Computed values

Q: What does RS-DDH give for ZrCaP₂O₈ (space group C2/m, no. 12)?
A: The calculated E_g^dir is 7.124 eV.

Task: estimate the DFT (PBEsol) result for Ag5Sn (space group P-62m) (-2% biaxial strain in the (0001) plane).
Answer: mean density of states in a window of roughly ±0.2 eV centred on E_F 0.294 states/eV per atom and average in-plane stress (σ_xx + σ_yy)/2 (tensile > 0) -4.568 GPa

Q: What does HSE06 hybrid DFT give for Al₂Cu₃Ti (space group P4/mmm, no. 123)?
A: The enthalpy of formation is -0.2 eV atom⁻¹.

Q: What does r2SCAN meta-GGA give for Zn4Si3GeN8 (space group P1)?
A: The calculated E_g^dir is 3.629 eV.